Q: What does DFT-HSE06 give for CaAlSi(100) surface (I4$_1$md) (4.2 Å film) (remark: doubtful)?
A: The electron affinity (EA) is 2.93 eV.

Task: estimate the WC result for a sheet of Zr3S5Te.
Answer: electron affinity (EA) 5.14 eV

Q: What does DFT-PBEsol give for CsScS$_2$(11-20) surface (R3m) (5.7 Å film)?
A: The electron affinity (EA) is 2.40 eV.

Q: What does DFT-HSE06 give for the (100) surface of Fr4RbBr5 (Immm) (10.2 Å film)?
A: The electron affinity (EA) is 1.47 eV.

Q: What does DFT-HSE06 give for Ra$_2$GeO$_4$(001) surface (I4/mmm) (13.3 Å film)?
A: The electron affinity (EA) is 0.68 eV.

Q: What does MS0 give for the (11-20) surface of K2Na2HgAs2 (R-3m) (13.3 Å film)?
A: The electron affinity (EA) is 2.40 eV.

Task: estimate the DFT (LDA) result for double perovskite MgLa$_2$PtO$_6$(010) surface (11.3 Å film).
Answer: electron affinity (EA) 4.90 eV

Q: What does DFT (LDA) give for a slab cut parallel to the (001) plane of indium(II) iodide (InI$_2$) (about 11 Å thick, with Cl for the outermost I)?
A: The electron affinity (EA) is 4.30 eV.

Q: What does HSEsol give for Cs$_2$SnCl$_2$At$_2$(100) surface (I4/mmm) (13.9 Å film)?
A: The electron affinity (EA) is 2.75 eV.

Task: estimate the rev-vdW-DF2 result for the (110) surface of PbO2 (I4/m) (15.9 Å film).
Answer: electron affinity (EA) 7.31 eV

Task: estimate the DFT-r2SCAN result for the (110) surface of Sr2Mn2SnO8 (C2/m) (15.5 Å film).
Answer: electron affinity (EA) 3.32 eV

Task: estimate the vdW-DF2 result for SrAl$_2$As$_2$(11-20) surface (P6$_3$/mmc) (8.0 Å film).
Answer: electron affinity (EA) 3.48 eV

Q: What does DFT-HSE06 give for a freestanding sheet of GeBi$_2$S$_2$Te$_2$ (R3m) (1 layer) (remark: doubtful)?
A: The electron affinity (EA) is 3.89 eV.

Q: What does HLE17 give for a freestanding sheet of tellurium trioxide (TeO$_3$)?
A: The electron affinity (EA) is 8.47 eV.

Q: What does vdW-DF2 give for a slab cut parallel to the (100) plane of TlInSe (about 11 Å thick (on the ordered crystal's own axes), with Ag for the outermost Tl)?
A: The electron affinity (EA) is 3.77 eV.

Task: estimate the HSE12 result for stannite Cu$_2$HgSiTe$_4$(100) surface (I-42m) (6.1 Å film).
Answer: electron affinity (EA) 4.08 eV

Q: What does HSE12s give for Ra$_2$TeF$_2$(100) surface (I4/mmm) (4.4 Å film)?
A: The electron affinity (EA) is 1.52 eV.

Task: estimate the HISS result for MgHg$_2$ZnS$_4$(11-20) surface (R3m) (4.0 Å film).
Answer: electron affinity (EA) 3.16 eV

Q: What does HSEsol give for NaIrS$_2$(10-10) surface (P-3m1) (9.4 Å film)?
A: The electron affinity (EA) is 4.26 eV.

Task: estimate the DFT-PBEsol result for a freestanding sheet of ordered GaTe$_{0.5}$S$_{0.5}$ (remark: doubtful).
Answer: electron affinity (EA) 3.90 eV

Task: estimate the HISS result for GdCuOSe(100) surface (P4/nmm) (5.8 Å film).
Answer: electron affinity (EA) 2.56 eV

Q: What does SCAN+rVV10 give for the (100) surface of BaSiTe3 (P-1) (11.3 Å film)?
A: The electron affinity (EA) is 3.46 eV.

Task: estimate the DFT-HSE06 result for TlFeBr$_4$(001) surface (Pnna) (5.1 Å film) (remark: not the ground state).
Answer: electron affinity (EA) 4.56 eV

Q: What does vdW-DF-cx give for the (010) facet of scandium(III) telluride (Sc$_2$Te$_3$) (Immm) (17.3 Å film)?
A: The electron affinity (EA) is 4.44 eV.